First-principles data

We ran BEEF-vdW on Pb2SeS3 (Fmm2) (remark: doubtful: the cell and its end members may not have kept one structure) and found that its ΔH_mix relative to PbSe2 (I4/mcm) and PbS2 (I4/mcm) is 11.59 meV atom⁻¹.